DFT results

1. CoMoCu [P4/nmm]: AM05 formation energy per atom 0.15 eV per atom
2. TiWC [Cm]: OFR2 (remark: doubtful: it includes the strain energy of another functional's geometry) formation energy per atom -0.53 eV per atom
3. Mn3Pb [Pm-3m]: MS-PBEl (remark: not the ground state) formation energy per atom 0.29 eV per atom
4. MgSn₂Zn₂O₅ [R3m]: HSE06 hybrid DFT formation energy per atom -1.37 eV per atom